formula	symmetry	case	functional	result
Pd2PtZr	Cmcm	(001) surface, 6.9-Å-thick slab	r2SCAN	average distance from each atom to its closest neighbor 2.748 Å; height difference between the highest and lowest nuclei in the film 4.642 Å; shortest nearest-neighbor distance 2.709 Å
AgNiPt2	P4/mmm	(110) surface, 3.9-Å-thick slab	optPBE-vdW	work function φ 5.4 eV
GaPdCaSr	C2	Ge_Ga center, site fraction 1/7	PET-MAD-S 1.6 (machine-learned potential)	substitutional energy -0.3 eV
Al2CoFe4	R-3m	(0001) surface, 11.5-Å-thick slab	EAM (force field)	specific surface energy 2.0 J/m2